Calculated properties

The reaction [CH3S]* + HfCl4 → Cl* + [CH3S]HfCl3 at a full inhibitor layer of methanethiol (bound by MeSH + OH* → CH3S* + H2O; 3.3 per nm²) on a-HfO2 (6.7 OH/nm²) (1.19 nm² surface unit cell) was studied in rev-vdW-DF2//r2SCAN+rVV10 (remark: not checked against measurements; in the adsorbed product the ligand only bridges to the surface; one patch of a glass that a learned potential made), where its ΔE_rxn (separated reactants → adsorbed products) equals -0.98 eV.